First-principles data

formula	symmetry	case	theory	remark	result
HfVN2	P-6m2	(11-20) surface, 8.8 Å film	vdW-DF-cx	-	N(E) within ~0.2 eV of E_F 0.536 states/eV per atom
AuCu5	-	(001) film, about 13 Å thick ({111} on the underlying cubic axes), with Zn for the outermost Cu	r2SCAN meta-GGA	doubtful	N(E) within ~0.2 eV of E_F 0.336 states/eV per atom
ordered W0.5Mo0.5Si2	-	slab model of the (100) surface, about 8 Å thick ({001} on the underlying tetragonal axes)	DFT (PBE)	-	N(E) within ~0.2 eV of E_F 0.552 states/eV per atom
PtSi3Sm (100) surface	I4mm, #107	4.3 Å film	DFT (PBE)	-	N(E) within ~0.2 eV of E_F 1.801 states/eV per atom; degree of spin polarisation around E_F 72.61 %; max. atomic spin moment m_s 5.428 μ_B
rutile MoO2	P42/mnm	(100) surface, 9.3 Å film	optB88-vdW	doubtful: the run may have ended in a false, metastable or unconverged electronic or spin state	N(E) within ~0.2 eV of E_F 0.879 states/eV per atom; degree of spin polarisation around E_F 6.84 %; max. atomic spin moment m_s 1.000 μ_B
Ni2GeSi	Pmc21	(010) surface, 5.6 Å film	DFT-LDA	-	N(E) within ~0.2 eV of E_F 0.653 states/eV per atom
Fe2CoNi2	I4/mmm	-	DFT (PBEsol)	-	N(E) within ~0.2 eV of E_F 1.112 states/eV per atom; degree of spin polarisation around E_F -34.85 %; max. atomic spin moment m_s 2.425 μ_B
CrB-type calcium monosilicide (001) surface	Cmcm, #63	9.7 Å film	r2SCAN meta-GGA	doubtful	N(E) within ~0.2 eV of E_F 0.209 states/eV per atom
Al2Cu (001) surface	P2/m, #10	6.5 Å film	DFT (PBEsol)	-	N(E) within ~0.2 eV of E_F 0.397 states/eV per atom
rock-salt HfC	Fm-3m	(001) surface, 4.6 Å film	DFT-LDA	-	N(E) within ~0.2 eV of E_F 0.142 states/eV per atom
CrB-type YGe	Cmcm	(010) surface, 10.8 Å film	DFT (PBEsol)	-	N(E) within ~0.2 eV of E_F 0.530 states/eV per atom
Cu2Ni (010) surface	Immm, #71	8.8 Å film	WC	doubtful	N(E) within ~0.2 eV of E_F 0.760 states/eV per atom